DFT results

Compound & Symmetry & Method & Result \\
\hline
Sn12Ge11TeO48 & P2/m & B3LYP & bandgap calculated with spin–orbit coupling (SOC) 1.87 eV; energy above the convex hull of competing phases 104 meV atom⁻¹ \\
CaMn(BO3)2 & R-3c & r2SCAN & mass density 3.51 g/cm3; energy above the convex hull of competing phases 22 meV atom⁻¹; atomization energy per atom 6.11 eV/atom \\